When MgAgAlSe3 (space group Cc) is calculated with r2SCAN, the energy relative to the Cm ordering with 71% unlike pairs is -9.140 meV/atom. We ran TM on AgCdInSe3 (space group Cm) (Cm order with 57% unlike pairs) (remark: doubtful: it includes the strain energy of another functional's geometry) and found that its energy relative to the Cm ordering with 71% unlike pairs is 4.379 meV/atom.